First-principles data

| compound | space group | case | method | remark | hole mass (harmonic mean over directions) [m_e] |
|---|---|---|---|---|---|
| cubic Xe | Im-3m | +1.2% shear deformation between [001] and [110] | DFT-LDA | doubtful | 1.016 |
| corundum-type In2O3 | R-3c | -4.5% uniaxial strain along [1-100] | EV93 | doubtful | 1.449 |
| monoclinic SnGe3Se3Te | Pm | (001)-plane biaxial strain: +2.4% | DFT-LDA | - | 0.499 |
| tetragonal Cs2NiBrCl5 | I4mm | (001)-plane biaxial strain: +1.2% | sX-LDA | doubtful | 1.970 |
| triclinic Au2MgSiSeTe3 | P1 | - | EV93 | - | 0.766 |
| orthorhombic Na2TlInCl4 | Imma | - | DFT-LDA | doubtful | 1.691 |
| triclinic C10H10O4Se2 | P-1 | - | rVV10 | - | 1.368 |
| orthorhombic CsHg2GaTe4 | I222 | - | PBEsol+D3(BJ) | doubtful: it relaxed to a cell whose proportions differ from the given one's by over 8% | 0.410 |